DFT results

We ran LDA on r²SCAN+rVV10 geometries on a slab model of the orthorhombic Pbcn Hf₀.₅Zr₀.₅O₂ (111) surface (free-standing, 5 cation layers) (Miller indices referred to a 4.9 × 5.7 × 5.2 Å cell, alternating Hf and Zr planes, under +3% biaxial strain, clean surfaces) (remark: not checked against measurements; it may have no barrier to the lower form; only metastable) and found that its E_surf (mean of both faces, relative to the equally strained crystal) is 1.48 J/m2, its energy difference ΔE relative to the undeformed monoclinic (P21/c) bulk crystal is 759.0 meV per cation and its E_vac at the face with positive polarisation charge referenced to E_vac at the face with negative polarisation charge is -0.08 eV.

We ran one-shot HSE06 on r²SCAN+rVV10 orbitals and geometries on a free-standing (111) film of 8 cation layers cut from monoclinic (P21/c) ZrO2 (bare) (remark: not checked against measurements) and found that its E_surf (mean of both faces) is 1.24 J/m2 and its ΔE vs. bulk monoclinic (P21/c) is 239.5 meV per cation.

When a substrate-free HfO₂ film 8 cation layers thick, cut parallel to the (001) plane of the monoclinic P21/c crystal (uncapped, lattice free to relax in plane, pre-relaxation areas) is calculated with one-shot HSE06 on r²SCAN+rVV10 orbitals and geometries (remark: not checked against measurements), the E_surf (mean of both faces) is 1.46 J/m2 and the ΔE vs. bulk monoclinic (P21/c) is 300.4 meV per cation.